DFT results

crystal	space group	system	method	remark	result
(001)-oriented CaBi6O4(PO4)4 surface	No. 2	against: InP	band alignment (HSE06, as a correction to r²SCAN)	about 1.2 eV more on a face of like energy	barrier for holes from InP by HSE06 1.01 eV
(-211)-oriented PbLa6O4(PO4)4 surface	No. 2	against: InP	band alignment (HSE06, as a correction to r²SCAN)	about 1.1 eV less on a face of like energy	barrier for holes from InP by HSE06 1.64 eV; limiting barrier from InP by HSE06 at the most stable face 1.64 eV